Computed values

DFT-LDA predicts that VAlAs2I2 (space group Cm) (-4.5% strain applied along the [010] axis) has a calculated VBM–CBM gap of 0.00 eV.
MACE-MPA-0 (machine-learned potential) predicts that Zn3Mg2Se5 (space group R3m) has an incompressibility of 52 GPa.